Calculated properties

At the the study of adsorption in HSE06+D4 (starting from r2SCAN's structures) level, Ag2HgGeSeS3(010) in Cm shows an adsorption energy of CO by HSE06+D4 of -0.46 eV.

According to the study of adsorption in HSE06+D4 (starting from r2SCAN's structures), Sc5Zr4N10(010) in C2/m has an adsorption energy of CO by HSE06+D4 of -1.53 eV.